Simulation summary

| compound | symmetry | method | net magnetic moment excluding 4f moments [μB per formula unit] | magnetisation excluding the 4f contribution [T] |
|---|---|---|---|---|
| TcPm$_{6}$O$_{12}$ | R-3 | r2SCAN | 1 | 0.042 |